compound & case & method & remark & length of the hop over the barrier [Å] & largest net move of an atom of the glass in the hop over the barrier [Å] & barrier of that single hop from its shallower side (at coarser settings) [eV] & barrier of that single hop from its deeper side (at coarser settings) [eV] \\
\hline
SiO$_2$ in non-crystalline form & one triplet O2 molecule, diffusion bottleneck in a single cell, Si7O7 ring, centred 2.1 Å from the closest atom of the pristine glass, closest O···O contact 2.59 Å & r²SCAN+rVV10 & a learned potential made the glass; the search can miss sites where the gas takes an electron or reacts & 5.3 & 0.3 & 0.48 & 0.64 \\
AlN in non-crystalline form & one He atom, at the bottleneck of one cell, in a ring of 4 Al and 4 N atoms, centered 1.82 Å from the nearest atom of the unperturbed glass, shortest contact He–Al 1.96 Å & r²SCAN+rVV10 & a learned potential made the glass & 5.6 & 0.1 & 1.45 & 1.66 \\